Calculated properties

## clean In2O3(111) slab with the bixbyite structure, ligand transfer O* + SOF2 → O-SOF* + F*, which hands F to a top In atom (originally bonded to 5 O), lateral cell area of 1.78 nm²
r2SCAN+rVV10 results
F-In distance of the newly formed bond in the product: 1.98 Å
S-O distance of the newly formed bond in the product: 1.55 Å